DFT results

crystal	space group	system	method	(+1/0) donor level above the valence band [eV]	(+1/0) donor level below the conduction band [eV]
CdGeN2	I-42d	nitrogen on the germanium site	HSE06	1.84	0.18